Within PBEsol on HSE06 geometries, a vacancy on the Ga sublattice in gallium(III) nitride (charge 0, spin 3/2, about C3v symmetry, nucleus: Ga with 4 N at 1.91 to 1.97 Å, 1.91 Å from the atom with the most spin, mean of 3 alike) is found to have a ⁶⁹Ga quadrupolar coupling constant CQ of 10.8 MHz and an integrated spin magnetization in the atom's Voronoi volume of 0.000 electrons.